DFT results

| Formula | Symmetry | Functional | Result |
|---|---|---|---|
| Al3BN4 | Cm | HSE06 with spin-orbit coupling where it matters, averaged at 300 K, over all directions | avg. m_h* at the HSE06 level 1.31 mₑ |
| Hf3OsCu2 | P-3m1 | DFT-r2SCAN | bulk elastic modulus 165 GPa |
| Ag2TiTeO6 | R3 | r²SCAN+rVV10 | calculated bandgap energy 1.2 eV |
| rhombohedral Ta4C3 (tantalum carbide) | #160 | Ziman's formula (on r²SCAN's electron-phonon coupling, with PBEsol's spin-orbit correction) | temperature coefficient of the phonon-limited resistivity at 300 K (r2SCAN, with any spin-orbit correction) 0.421 % per K |